Formula	Symmetry	System	Functional	Remark	Result
anatase TiO2	I41/amd	Al on Ti's site next to N on O's site, charge +1, spin 1/2, about Cs symmetry, nucleus: Ti with 5 O at 1.87 to 2.02 Å and 1 N at 1.95 Å, 1.95 Å from the atom with the most spin	r2SCAN on HSE06 geometries	-	quadrupole coupling eQVzz/h of ⁴⁷Ti 30.9 MHz; net spin on the atom (in its Voronoi cell) 0.011 electrons
antiferrodistortive TiSrO3	-	palladium dopant on a titanium site, charge -2, spin 1, about Ci symmetry, nucleus: Ti with 6 O at 1.80 to 2.02 Å, 3.89 Å from the atom with the most spin, mean of 2 alike	r2SCAN on HSE06 geometries	not checked against measurements; some of the distortion may be the host's own	quadrupole coupling eQVzz/h of ⁴⁷Ti -27.2 MHz
β-Si3N4	-	complex formed by a phosphorus dopant on a silicon site and a titanium dopant on a silicon site, charge -2, spin 1/2, about C1 symmetry, nucleus: Ti with 4 N at 1.93 to 1.99 Å, part of the defect and with the most spin	r2SCAN on HSE06 geometries	not checked against measurements	quadrupole coupling eQVzz/h of ⁴⁷Ti -58.4 MHz
monoclinic HfO2	P21/c	Ti on Hf's site next to Y on Hf's site, charge 0, spin 1/2, about C1 symmetry, nucleus: Ti with 6 O at 1.84 to 2.15 Å, part of the defect, 2.79 Å from the atom with the most spin	DFT-HSE06	not checked against measurements; a lower, rearranged state exists	quadrupole coupling eQVzz/h of ⁴⁷Ti -16.1 MHz; field-gradient asymmetry η 0.77
BN	F-43m	Ti on B's site, charge 0, spin 1/2, about D2d symmetry, nucleus: Ti with 4 N at 1.85 Å, part of the defect and with the most spin	r2SCAN on HSE06 geometries	not checked against measurements	quadrupole coupling eQVzz/h of ⁴⁷Ti 37.7 MHz
ordered Hf0.5Zr0.5O2	#7	complex formed by a carbon dopant on an oxygen site and a titanium dopant on a hafnium site, polar orthorhombic phase, Hf and Zr in alternate (001) planes, charge +1, spin 1/2, on the O site with 2 Hf and 1 Zr at a mean 2.11 Å, about C1 symmetry, nucleus: Ti with 6 O at 1.96 to 2.33 Å and 1 C at 2.02 Å, part of the defect, 2.02 Å from the atom with the most spin	DFT-HSE06	not checked against measurements; this charge is never the stable one	quadrupole coupling eQVzz/h of ⁴⁷Ti -54.6 MHz; field-gradient asymmetry η 0.78
hexagonal La2O3	-	titanium dopant on a lanthanum site, charge +2, spin 1/2, about Cs symmetry, nucleus: Ti with 4 O at 1.82 to 1.84 Å, part of the defect, 3.32 Å from the atom with the most spin	PBEsol on HSE06 geometries	not checked against measurements	quadrupole coupling eQVzz/h of ⁴⁷Ti 52.9 MHz